First-principles data

formula  symmetry  method  result
Ca₂Sn₂SeS₃  I4/mmm  PBEsol  formation energy from the elements -1.3 eV per atom
Co₃Ni₅  P2/m  SCAN+rVV10  magnetic moment per atom 1.1 Bohr magnetons per atom